First-principles data

At the r²SCAN level, Pt2NiCo3 (space group C2/m) shows a net magnetic moment μ of 1.20 μB/atom.

When unstrained Fe3Al (Fm-3m) is measured, the saturation moment per atom is 1.3 μB. At the HSE level, Fe3Al (triiron aluminide) (space group Fm-3m) (biaxially strained by +1% in the (111) plane) shows a net magnetic moment μ of 1.99 μB/atom.

At the r2SCAN+rVV10 level, VMoCu14 (space group Imm2) (same cell size and shape as VMoNi14) shows a net magnetic moment μ of 0.14 μB/atom.

At the MN15-L level, Sc2FeIr (space group P4/mmm) shows a net magnetic moment μ of 0.28 μB/atom.